Calculated properties

wurtzite GaN, Gaᵢ–P(N) center, charge +3, Cs symmetry, local vibrational mode: the highest of 3, mainly a stretch of Ga-P, in a phonon gap by r²SCAN (remark: its lab check passed, but had no case like this) => wave number within the harmonic approximation 453 1/cm
α-cristobalite SiO₂(101) surface with 4.9 single silanol groups per nm², band of the umbrella of CH3 bonded to C (mixed with the wag of CH2 bonded to C and O; 2 modes per cell) at the reacting site after the step O-H* + SiMe3(OEt) → O-SiMe2(OEt)* + CH4, simulation cell of 1.6 nm² by rev-vdW-DF2 (remark: such values missed their lab check in r2SCAN+rVV10; the product may have lower forms) => ω_harm (intensity-weighted mean) 1366 1/cm
tetragonal O4 Si1 Zr1 (#141), Hᵢ–P(Si) center, charge 0, Cs symmetry, local vibrational mode: the highest of 5, mainly a stretch of P-H by RPBE at r2SCAN's lattice (remark: rough, as the stretch pulls hard on its neighbours) => wave number within the harmonic approximation 2535 1/cm
alpha-Al2O3 (R-3c), C on Al's site next to a vacancy of Al, charge +2, C1 but nearly C3 symmetry, local vibrational mode: the highest of 3 by r²SCAN (remark: its lab check passed, but had no case like this; the ground state's spin is unsure; a nearby empty level may soften the modes too much) => wave number within the harmonic approximation 1471 1/cm, harmonic wavenumber ν̃ with the defect's carbon-12 atom replaced by carbon-13 1428 1/cm, harmonic wavenumber after ¹⁶O → ¹⁸O isotopic substitution of one oxygen atom 1.29 Å from the defect's carbon 1458 1/cm